First-principles data

According to DFT-r2SCAN, the (10-10) surface of CoNiGe [P-62m] (11.4 Å film) has a mean distance to the closest neighbouring atom of 2.376 Å, a film thickness t from the outermost nuclear positions of 9.791 Å and a minimum atomic pair distance r$_{min}$ of 2.328 Å. At the HSEsol level, a (11-20)-oriented surface of Sc$_{2}$ZrN$_{2}$ [R-3m] (thickness t = 11.2 Å) shows a DOS near E$_{F}$ (about ±0.2 eV) of 0.390 states/eV per atom. At the SevenNet-0 (machine-learned potential) level, an antimony substitutional on selenium (Sb$_\text{Se}$) in CuAlSeTe [I2$_{1}$2$_{1}$2$_{1}$] (1 out of 8) shows a substitution energy E$_{sub}$ of 1.37 eV. At the GAM level, a (100)-oriented surface of ordered Rb$_{0.8}$K$_{0.2}$F [I4/mmm] (thickness t = 7.9 Å) (remark: doubtful: it includes the strain energy of another functional's geometry) shows a surface energy γ of 0.36 J/m². At the DFT-HSE06 level, a (100)-oriented surface of MnPd$_{8}$ [I4/mmm] (thickness t = 8.2 Å) (remark: doubtful) shows an E$_{vac}$ − E$_{F}$ of 4.59 eV. At the DFT-HSE06 level, a (001)-oriented film of ZrTaSi (thickness t ≈ 7 Å (ordered-cell indices), Ti substitution at the outermost Zr sites) shows a theoretical bandgap energy of 0.00 eV. According to DFT-r2SCAN, Zr2PtPd [Pmn21] has a lattice constant a of 4.388 Å, a b lattice parameter of 6.398 Å, a lattice constant c of 5.429 Å, a D$_{calc}$ of 10.55 g/cm3, a mean distance to the closest neighbouring atom of 2.771 Å and an average distance between Pd and its 9 nearest neighbours of 2.840 Å. At the SevenNet-l3i5 (machine-learned potential) level, a neutral Pd vacancy in CsPdTe [C2/m] (36-atom cell, from the pure elements) shows a formation enthalpy of 0.59 eV.